{"formula": "zincblende cadmium sulfide", "sg": "F-43m, No. 216", "case": "Ti in an interstitial position", "xc": "DD-RSH-CAM", "remark": "this charge state isn't settled", "d_min(Ti–S), q = +4 [Å]": 2.27, "d_min(Ti–S), q = +3 [Å]": 2.36, "d_min(Ti–S), q = +2 [Å]": 2.48}